Q: What does RPBE//rev-vdW-DF2 give for the reaction between adsorbed cyclo[C(CH(CH<sub>2</sub>)(CH<sub>3</sub>))CHCC(CH<sub>3</sub>)(O)CHCH] and adsorbed O that yields adsorbed cyclo[C(CH(CH<sub>2</sub>)<sub>2</sub>)CHCC(CH<sub>3</sub>)(O)CHCH] and OH on Ru(10-15)?
A: The activation energy E<sub>a</sub> (reference: reactants adsorbed separately) is 2.26 eV.

Task: estimate the RPBE//rev-vdW-DF2 result for cyclo[C(CHCH)CHCHCHCH]_ad + O_ad → cyclo[C(CCH)CHCHCHCH]_ad + OH_ad on the (110) surface of Mo.
Answer: activation energy E<sub>a</sub> (reference: reactants adsorbed separately) 1.88 eV